Simulation summary

formula  method  shortest C-Rh distance (adsorbate C, surface Rh) [Å]  longest carbon-carbon bond length in the adsorbate [Å]
CH2CCCHCHCH adsorbed on Rh(211)  rev-vdW-DF2  2.00  1.47